{"compound": "polar orthorhombic HfO2", "space_group": "Pca2_1, orthorhombic", "system": "C–Ti defect pair (C_O–Ti_Hf), charge -1, spin 1/2, on the O site with 3 Hf at a mean 2.10 Å, about C1 symmetry, nucleus: Ti with 1 C at 1.89 Å and 6 O at 2.07 to 2.38 Å, part of the defect, 1.89 Å from the atom with the most spin", "method": "HSE", "remark": "this charge is never the stable one; the electron may be partly the host's own", "net spin on the atom (in its Voronoi cell) [electrons]": 0.098, "net s spin on the atom (in its PAW sphere) [electrons]": 0.001, "net p spin on the atom (in its PAW sphere) [electrons]": 0.003, "net d spin on the atom (in its PAW sphere) [electrons]": 0.089}
{"compound": "4H-SiC", "space_group": "P63mc", "system": "Al on Si's site next to F on C's site, 4H polytype, charge +1, spin 1/2, on the hexagonal site of Si and the quasi-cubic site of C, about Cs symmetry, nucleus: Si with 4 C at 1.88 to 1.92 Å, 2.91 Å from the atom with the most spin, mean of 2 alike", "method": "r²SCAN on HSE06 geometries", "remark": "this charge is never the stable one", "net spin on the atom (in its Voronoi cell) [electrons]": 0.010}